DFT results

Crystal & Case & Theory & Remark & E − E_V of amorphous Si3N4 for the vertical 0 → -1 transition [eV] & Relaxation energy after the vertical transition from charge 0 to -1 [eV] & E − E_V of amorphous Si3N4 for the vertical -1 → 0 transition [eV] & Relaxation energy after the vertical transition from charge -1 to 0 [eV] & Mass-weighted displacement ΔQ between charge states 0 and -1 [amu^½ Å] \\
\hline
H_i point defect near the interface of a-Al2O3 on a-Si3N4 & 1.1 Å into the amorphous Si3N4 from interface 2, bonded to 1 O at charge +1, bonded to 1 Al + 1 Si at charge -1 & HSE06 & one site in one model; a metastable level; this method missed its lab check & 2.45 & 1.38 & -0.05 & 1.11 & 2.3 \\